First-principles data

## P-4m2 Si₃Ge containing P_Si substitutional defects at 7.5×10²⁰ cm⁻³ (2.08% of all Si sites), ordered alloy, periodic array of neutral dopants, site beside 4 Si, at the undoped r2SCAN lattice, site symmetry -42m
DFT-r2SCAN results
remark: not checked against measurements; another form is close in energy, and other methods may prefer it
⟨d_NN⟩ around P: 2.351 Å
P displacement from the substitutional site: 0.00 Å
average nearest-neighbor distance of the replaced atom in the undoped crystal: 2.362 Å

## 4H-SiC (P63mc) with P on 0.781% of the C sites (3.8×10²⁰ cm⁻³), periodic array of neutral dopants, site beside 4 Si (quasi-cubic), at the undoped r2SCAN lattice, site symmetry 3m
DFT-r2SCAN results
remark: not checked against measurements; another form is close in energy, and other methods may prefer it
⟨d_NN⟩ around P: 2.145 Å
minimum nearest-neighbour distance of P: 2.144 Å
longest P nearest-neighbor bond length: 2.149 Å
P displacement from the substitutional site: 0.02 Å
average nearest-neighbor distance of the replaced atom in the undoped crystal: 1.887 Å
average linear lattice strain if the cell were allowed to relax: 0.154 %